Computed values

With r2SCAN+rVV10, we obtain for W_3 cluster on 1L-MoS₂ (lowest flat-lying form) a shortest W-W bond length in the cluster of 2.64 angstrom, a shortest interatomic distance to S in the surface of 2.25 angstrom, a Q_Bader of the cluster of 2.17 e, a cluster net spin magnetic moment from Hirshfeld analysis of 3.9 μ_B and an adhesion energy from a single-point free-cluster reference at the supported geometry (positive if bound) of 6.01 eV.
Calculations on W4 adsorbed on CH₃-terminated α-cristobalite SiO₂(101) (4.9 Si-CH₃/nm²) (lowest flat-lying form) with r2SCAN+rVV10 (remark: a lower flat form between the capping groups may have been missed; the flat form isn't level) yield a shortest W-W bond length in the cluster of 2.26 angstrom, a shortest interatomic distance to H in the surface of 2.29 angstrom, a Q_Bader of the cluster of 0.10 e, a cluster net spin magnetic moment from Hirshfeld analysis of 0.0 μ_B and an adhesion energy from a single-point free-cluster reference at the supported geometry (positive if bound) of 0.78 eV.
With r2SCAN+rVV10, we obtain for a 2-atom tungsten cluster adsorbed on the (2×1)-reconstructed Si(100) surface passivated by one OH and one H per dimer, with all OH aligned on one side of the row (lowest form found, including any reaction with the surface) (remark: an atom lies within the surface; it reacts with the surface, and a lower structure may well be missing) a shortest W-W bond length in the cluster of 2.45 angstrom, a shortest interatomic distance to O in the surface of 1.89 angstrom, a Q_Bader of the cluster of 0.87 e, a cluster net spin magnetic moment from Hirshfeld analysis of 0.9 μ_B and an adhesion energy from a single-point free-cluster reference at the supported geometry (positive if bound) of 6.87 eV.
With r2SCAN+rVV10, we obtain for a 6-atom W cluster on Pt(111) (lowest flat-lying form) (remark: the program warned about an electronic state) a shortest W-W bond length in the cluster of 2.41 angstrom, a shortest interatomic distance to Pt in the surface of 2.49 angstrom, a Q_Bader of the cluster of 3.23 e, a cluster net spin magnetic moment from Hirshfeld analysis of 1.4 μ_B and an adhesion energy from a single-point free-cluster reference at the supported geometry (positive if bound) of 22.66 eV.
Calculations on W_3 on TiN(111) whose next N layer is fully replaced by F (lowest flat-lying form) with r2SCAN+rVV10 (remark: an idealized termination) yield a shortest W-W bond length in the cluster of 2.24 angstrom, a shortest interatomic distance to F in the surface of 2.21 angstrom, a Q_Bader of the cluster of 0.94 e, a cluster net spin magnetic moment from Hirshfeld analysis of 1.0 μ_B and an adhesion energy from a single-point free-cluster reference at the supported geometry (positive if bound) of 1.13 eV.
With r2SCAN+rVV10, we obtain for a 2-atom W cluster on fluorinated α-Al2O3(0001), with 15.3 bridging F per nm² (lowest flat-lying form) (remark: the flat form isn't level) a shortest W-W bond length in the cluster of 2.10 angstrom, a shortest interatomic distance to F in the surface of 2.82 angstrom, a Q_Bader of the cluster of 0.07 e, a cluster net spin magnetic moment from Hirshfeld analysis of 0.0 μ_B and an adhesion energy from a single-point free-cluster reference at the supported geometry (positive if bound) of 0.30 eV.
With r2SCAN+rVV10, we obtain for a 3-atom W cluster on β-Si3N4(10-10) with 4.5 NH2 and 4.5 NH per nm² (lowest heaped or upright form) (remark: may include a change of the surface itself) a shortest W-W bond length in the cluster of 2.25 angstrom, a shortest interatomic distance to N in the surface of 2.23 angstrom, a Q_Bader of the cluster of 0.09 e, a cluster net spin magnetic moment from Hirshfeld analysis of 0.1 μ_B and an adhesion energy from a single-point free-cluster reference at the supported geometry (positive if bound) of 3.55 eV.
Calculations on a cluster of 4 W atoms on the clean Ta termination of θ-TaN(0001) (lowest heaped or upright form) with GGA-PBEsol yield a shortest W-W bond length in the cluster of 2.36 angstrom, a shortest interatomic distance to Ta in the surface of 2.69 angstrom, a Q_Bader of the cluster of -0.86 e, a cluster net spin magnetic moment from Hirshfeld analysis of 0.0 μ_B and an adhesion energy from a single-point free-cluster reference at the supported geometry (positive if bound) of 15.66 eV.
With GGA-PBEsol, we obtain for W4/Ti(0001) (lowest flat-lying form) (remark: the program warned about an electronic state; the slab's magnetism may be an artefact) a shortest W-W bond length in the cluster of 2.49 angstrom, a shortest interatomic distance to Ti in the surface of 2.46 angstrom, a cluster net spin magnetic moment from Hirshfeld analysis of 0.0 μ_B and an adhesion energy from a single-point free-cluster reference at the supported geometry (positive if bound) of 15.58 eV.
Calculations on W3 cluster on W(110) (lowest flat-lying form) with r2SCAN+rVV10 yield a shortest W-W bond length in the cluster of 2.61 angstrom, a shortest interatomic distance to W in the surface of 2.46 angstrom, a Q_Bader of the cluster of -0.48 e, a cluster net spin magnetic moment from Hirshfeld analysis of 0.0 μ_B and an adhesion energy from a single-point free-cluster reference at the supported geometry (positive if bound) of 16.23 eV.
With r2SCAN+rVV10, we obtain for W6 cluster adsorbed on clean MgO(100) (lowest flat-lying form) (remark: the flat form isn't level) a shortest W-W bond length in the cluster of 2.22 angstrom, a shortest interatomic distance to O in the surface of 2.10 angstrom, a Q_Bader of the cluster of -0.43 e, a cluster net spin magnetic moment from Hirshfeld analysis of 0.0 μ_B and an adhesion energy from a single-point free-cluster reference at the supported geometry (positive if bound) of 6.85 eV.
With r2SCAN+rVV10, we obtain for W4 cluster adsorbed on clean TaC(100) (lowest heaped or upright form) a shortest W-W bond length in the cluster of 2.45 angstrom, a shortest interatomic distance to C in the surface of 2.01 angstrom, a Q_Bader of the cluster of 0.51 e, a cluster net spin magnetic moment from Hirshfeld analysis of 0.3 μ_B and an adhesion energy from a single-point free-cluster reference at the supported geometry (positive if bound) of 10.27 eV.
With r2SCAN+rVV10, we obtain for W_2 cluster on 1L-MoTe₂ (lowest flat-lying form) a shortest W-W bond length in the cluster of 2.14 angstrom, a shortest interatomic distance to Te in the surface of 2.78 angstrom, a Q_Bader of the cluster of 0.32 e, a cluster net spin magnetic moment from Hirshfeld analysis of 0.2 μ_B and an adhesion energy from a single-point free-cluster reference at the supported geometry (positive if bound) of 2.01 eV.